Calculated properties

When V2MnBr6 (C2/m) is calculated with rVV10 (remark: not the ground state), the minimum optical phonon frequency ω_min at the Γ point (imaginary modes negative) is 49.42 cm^-1. When CaCo₂BP (I4mm) is calculated with SevenNet-l3i5 (machine-learned potential), the minimum optical phonon frequency ω_min at the Γ point (imaginary modes negative) is 139.2 cm^-1. We ran PBEsol on Ti₂IrGe₂ (P4/mnc) and found that its minimum optical phonon frequency ω_min at the Γ point (imaginary modes negative) is 77.47 cm^-1. We ran PBEsol on RbGaPH (P3m1) and found that its minimum optical phonon frequency ω_min at the Γ point (imaginary modes negative) is 83.64 cm^-1.